First-principles data

PET-OMat-S (machine-learned potential) run on In2B3As2Sb3 (Cm) finished: frequency of the lowest Γ-point optical mode (negative values denote imaginary frequencies) = 44.88 1/cm
HSE06@PBE run on Sn₂HfSiO₈ (Cmmm, orthorhombic), -1.5% biaxial strain in the (001) plane finished: calculated min. direct gap = 4.272 eV